Computed values

Within r²SCAN+rVV10, ThSnS4 [I41/a] is found to have a net magnetic moment μ of 0.00 μ_B/atom.
Within HSE06, NeArAs4O6 [Cm] is found to have a theoretical band gap of 5.49 eV.
Within r2SCAN, Rh(HF2)F2 [P21/c] is found to have a net magnetic moment μ of 0.00 μ_B/atom.
Within r2SCAN, RbIr2As2 [I4/mmm] is found to have a net magnetic moment μ of 0.00 μ_B/atom.
Zr2RePd [Fm-3m] was studied in r²SCAN+rVV10, where its calculated density equals 10.99 g cm⁻³, its ΔE vs. competing phases equals 60 meV per atom, its cohesive energy equals 6.57 eV per atom and its density of states at the Fermi level equals 0.71 per eV per atom.
Within r²SCAN+rVV10, the (001) surface of BaNi2Si2 [Cmcm] (no spin) is found to have a surface formation energy of 1.02 J m⁻².
LuFe4Ge2 [Pnnm] was studied in r2SCAN, where its V/N equals 14.6 Å³ per atom.
Within PET-MAD (on structures that it relaxed, not DFT), the (001) facet of Os2Al2Si [I4/mmm] is found to have an E_a(H2(g) dissociative adsorption, MLIP//MLIP) of 0.53 eV.
Within r2SCAN, CuAl2-type FeSn2 is found to have an enthalpy of formation of 0.12 eV per atom.
Within the Hubbard-I limit (on PBEsol, with multiplets scaled as the lanthanides' are), NpBi2 [P21/m] is found to have a f-ion valence in the Hubbard-I approximation of 3 and an energy to transfer an electron from the valence band to the f shell (Hubbard-I) of 2.8 eV.
Within r²SCAN+rVV10, the (111) facet of La2C2Te [C2/m] is found to have a surface formation energy of 0.69 J m⁻².
The (11-20) facet of ordered Ga0.5Al0.5P [R3m] was studied in r²SCAN+rVV10, where its semilocal ionization energy equals 5.74 eV and its depth of the conduction band minimum below the vacuum level in semilocal DFT equals 3.96 eV.
Within Quantum ESPRESSO (PBE), a 2H-C drift layer with a thickness of 20 µm and a doping concentration of 2.8×10¹⁶ cm⁻³ (remark: an upper limit) is found to have a log10 of the tunneling current at the breakdown voltage of -20 A/cm².
Within PBE, CaSb2 [P21/m] is found to have a calculated density of 5.45 g cm⁻³, a ΔE vs. competing phases of -2 meV per atom, a cohesive energy of 3.05 eV per atom and a density of states at the Fermi level of 0.29 per eV per atom.
Within HSE06, KAs4O6Cl [P6/mmm] is found to have a theoretical smallest direct gap of 4.84 eV.
CaAlSiH [P3m1] was studied in r²SCAN+rVV10, where its V/N equals 17.3 Å³ per atom.